Computed values

Formula	Case	Method	Remark	Lattice thermal conductivity at 300 K (perpendicular to c) [W/(m K)]	Lattice thermal conductivity at 300 K (along c) [W/(m K)]
4H-silicon carbide	rhodium substituting for carbon, 4H structure, k site of the C sublattice, defect charge +1, 1e20 defects per cm³, phonon-carrier scattering excluded	PBEsol (partly with r2SCAN force constants) + T-matrix and Boltzmann transport	the same calculation in r2SCAN missed its lab check on dopants that give free carriers; the defect's scattering is probably a little low; from a small supercell, whose images affect the defect strongly	129	114